DFT results

- Au (gold) (Fm-3m), exchange of a solute Pt atom with a neighboring Au vacancy, jump vector (0, 0.5, 0.5) in fractional coordinates, jump length 2.92 Å: LAK + a wind-force scattering model (remark: the same calculation in r2SCAN missed its lab check) wind effective valence times resistivity, K, with the current parallel to the atomic jump (negative sign for a wind force along the electron flow) -151 μΩ·cm